Simulation summary

Task: estimate the WC result for a Hf atom occupying an Y lattice site (site 1 of 2) in tetragonal YSi3 in I4/mmm, #139 (25% Hf doping).
Answer: density of states within about 0.4 eV of the Fermi energy 0.417 states/eV per atom

Task: estimate the r2SCAN+SOC result for In3Ag5 in Amm2 (remark: doubtful: it includes the strain energy of another functional's geometry).
Answer: enthalpy of mixing ΔH_mix with respect to pure P63/mmc silver and P63/mmc indium -44.91 meV/atom

Q: What does r2SCAN give for orthorhombic Ag4Au2Cu in Immm, #71?
A: The density of states within about 0.4 eV of the Fermi energy is 0.252 states/eV per atom.

Q: What does r2SCAN+D3(BJ)-ATM give for a S atom occupying a Se lattice site (site 2 of 3) in orthorhombic ordered CdSe0.5Te0.5 in Pmm2, #25 (1 in every 6 substituted)?
A: The calculated widest band gap in the vicinity of the Fermi level is 0.941 eV and the calculated E_gap (HOMO-LUMO) is 0.941 eV.

Q: What does r2SCAN+SOC give for a (001)-oriented surface of orthorhombic SrMg2Pt in Cmcm, #63 (16.2-Å-thick slab)?
A: The density of states within about 0.2 eV of the Fermi energy is 0.520 states/eV per atom.

Task: estimate the r2SCAN result for a Co atom occupying a Ni lattice site in hexagonal CaNi3Cu2 in P6/mmm, #191 (1 in every 18 substituted).
Answer: density of states within about 0.4 eV of the Fermi energy 0.806 states/eV per atom, spin polarization ratio near the Fermi energy -32.90 % and largest atomic spin magnetic moment 1.885 μ_B

Q: What does TPSS give for tetragonal ordered CsCaP0.5As0.5 in P4mm, #99 (remark: doubtful: it includes the strain energy of another functional's geometry)?
A: The formation energy per atom is -0.90 eV/atom.

Task: estimate the r2SCAN result for a Cs atom occupying a Ba lattice site in monoclinic BaW2O6 in C2/m, #12 (1 in every 4 substituted).
Answer: energy of substitution 4.46 eV